Computed values

crystal & symmetry & case & theory & result \\
\hline
SiO2 & #122 & Au_Si, on 1 of 16 sublattice sites & DFT-r2SCAN & ⟨dNN⟩ (dopant site, 4-fold coordination) 1.954 angstrom; ΔV/V (per-atom volumes) -1.106 % \\
Zn8BeTe9 & #8 & intermediate pair configuration & DFT-PBEsol & E_int of the pair (< 0 for attraction) -0.047 eV \\
GaAlIn4P4Sb2 & #8 & - & DFT-r2SCAN & reciprocal of the direction-averaged inverse hole effective mass 0.149 m_e; ΔH_mix relative to In2AlP2Sb (Imm2) and In2GaP2Sb (Imm2) 0.248 meV atom⁻¹ \\
V6PdPtSi4 & #6 & - & DFT-r2SCAN & mean Si–neighbor distance (10 nearest neighbors) 2.595 angstrom \\